First-principles data

Compound, Symmetry, System, Method, Theoretical band-gap energy [eV]
Ba2Pd6GaAl, R-3, -, HSE06, 0.00
InGaSe2, #51, "two-dimensional structure, number of layers: 1", HSE06+D3, 2.45
Sc6Ru5Ge, #71, -, HSE06, 0.00
Ca2GeS4 (0 0 1), #70, d_slab = 11.3 Å, HSE06, 3.29